First-principles data

| Compound | Space group | Theory | Remark | Result | measured |
|---|---|---|---|---|---|
| tetragonal Rb2MnCl4 | No. 139 | r2SCAN+U+rVV10 | - | magnetization M 0.00 μB/atom | - |
| PbO | Cmcm | r2SCAN+rVV10 | - | average Bader volume of Pb 24.5 Å³; average Bader volume of O 13.7 Å³ | - |
| triclinic Mn9Te8 | No. 1 | r2SCAN+rVV10 shifted to the HSE06 gap | - | long-wavelength refractive index 4.43; clamped-ion dielectric permittivity ε(∞) 19.6; n at 589 nm 3.54; zero-frequency electronic birefringence Δn(0) 1.674; Δn at 589 nm 0.242; photon energy at which the direct absorption coefficient reaches 1 μm⁻¹ 0.40 eV | - |
| monoclinic KTl2PaS4 | No. 10 | r2SCAN+rVV10 | - | shortest Pa–S distance 2.55 Å; shortest K–S distance 3.07 Å; shortest Tl–S distance 3.09 Å | - |
| rhombohedral LaY2Al9 | No. 166 | r2SCAN | - | n(La 5d) per atom summed over filled states 2.4; La 5d-band center vs. E_F (occupied states) -2.31 eV; n(La 4f) per atom summed over filled states 0.2; La 4f-band center vs. E_F (occupied states) -1.31 eV; n(Y 4d) per atom summed over filled states 2.2; Y 4d-band center vs. E_F (occupied states) -2.08 eV | - |
| SrCaZnGe | F-43m | r2SCAN | - | reflection dip wavelength λ_dip 480 nm; R at the reflectance dip 46 % | - |
| Cd3(BO3)(PO4) | Pna21 | r2SCAN | - | EFG V_zz (B) 2.71 ×10²¹ V/m²; η of the EFG at B 0.03; abs(C_Q) for B 2.66 MHz; highest pure quadrupole resonance frequency of boron 1.33 MHz; EFG V_zz (P) 0.51 ×10²¹ V/m²; η of the EFG at P 0.44 | - |
| hexagonal CaNi2Rh3 | No. 191 | r2SCAN | - | unscreened intraband plasma energy 5.00 eV; smallest principal Drude plasma energy ħω_p 4.34 eV; energy of the lowest plasmon mode 9.41 eV; −Re(ε)/Im(ε) at a wavelength of 633 nm 0.61; solar absorptance at zero transmittance 27 %; luminous transmittance T_lum for a 10 nm thin film 16 % | - |
| trigonal MgHfCl6 | No. 163 | r2SCAN+rVV10 | - | formation energy -2.21 eV/atom | - |
| trigonal CsAgPuCl6 | No. 163 | r2SCAN+U | - | shortest Pu–Cl distance 2.62 Å; shortest Ag–Cl distance 2.75 Å; shortest Cs–Cl distance 3.49 Å | - |
| tetragonal K2SnBr6 | No. 128 | r2SCAN+rVV10 | - | ΔE_hull 0.0 meV/atom; cohesive energy 2.94 eV/atom; density 3.93 g/cm³; SOC-corrected formation energy -1.354 eV/atom | K2SnBr6 (phase not stated): density = 3.783 g/cm³, formation enthalpy = -1218 kJ/mol, or -1.4026 eV/atom (298 K) |
| monoclinic Cs3TmBi2S6 | No. 12 | r2SCAN+rVV10 | 4f levels left out | theoretical E_gap 2.27 eV | - |
| orthorhombic SbAsSe3 | No. 62 | r2SCAN+rVV10 | - | band gap pressure coefficient -27.2 meV/GPa; theoretical dE_g/d ln V 0.82 eV; theoretical hydrostatic deformation potential of the lowest direct gap (dE/d ln V) 1.18 eV; B 30.1 GPa | - |
| ScPtSn | P-62m | r2SCAN | - | C11 220 GPa; C12 95.5 GPa; C13 112 GPa; C33 133 GPa; C44 69.7 GPa | - |
| orthorhombic BaRu2Si2 | No. 70 | r2SCAN | - | shortest Ru–Si distance 2.34 Å; shortest Ba–Si distance 3.39 Å | - |
| monoclinic BaCo2Sn4O11 | No. 15 | r2SCAN+U | - | average Bader volume of Ba 23.1 Å³; average Bader volume of Co 10.2 Å³; average Bader volume of Sn 10.0 Å³; average Bader volume of O 13.1 Å³ | - |